Computed values

compound  space group  system  functional  result
H<sub>6</sub>NaOsY  F-43m, No. 216  at 8 GPa  DFT (PBEsol)  mean atomic volume 8.6 Å^3/atom
Ru4Zn2SnGe  P4/mmm  on the lattice of Ru4Zn2GaGe  DFT (r2SCAN)  basal-plane resistivity due to electron-phonon scattering at 300 K 12.30 uOhm cm; phonon resistivity ρ<sub>ph</sub> parallel to c at T = 300 K 13.63 uOhm cm; electron-phonon coupling parameter 0.386; electron mean free path λ (300 K) 5.766 nm
Br<sub>6</sub>InSeTl  I-4, No. 82  -  hybrid DFT (HSE06)  E<sub>form</sub> -0.49 eV atom⁻¹
Al<sub>2</sub>C<sub>3</sub>N<sub>6</sub>  R-3c, No. 167  -  r²SCAN+SOC  E<sub>form</sub> -0.56 eV atom⁻¹